oxygen-vacancy–nitrogen complex near the interface of an amorphous HfO2 film on amorphous InGaZn4O7, d_int = 0.9 Å (in a-InGaZn4O7, from interface #2)
functional: HSE06
remark: one site in one model; a nearby site is lower; a lower state of another sort isn't counted; a lower structure may be missing; includes a wider rearrangement of the stack; not checked against measurements
energy gain on capture of a free N atom (positive if bound), Fermi level at the a-InGaZn4O7 valence band maximum: 10.94 eV

a-Ga2O3, one triplet O2 molecule, at the bottleneck in one periodic cell, closest contact 2.14 Å between O of the gas and Ga of the glass, opening centred 2 Å from the nearest atom of the undisturbed structure
functional: rev-vdW-DF2 on r2SCAN+rVV10 geometries
remark: not checked against measurements; a learned potential made the glass; bonds of the glass change; the search can miss sites where the gas takes an electron or reacts; the gas only turns or shifts at the saddle; a lower path may be missing
Ea for permeation (highest transition state on the easiest route through the glass vs. the free gas): 3.70 eV
energy barrier for diffusion along the easiest path through the glass (highest point minus lowest-energy site): 2.91 eV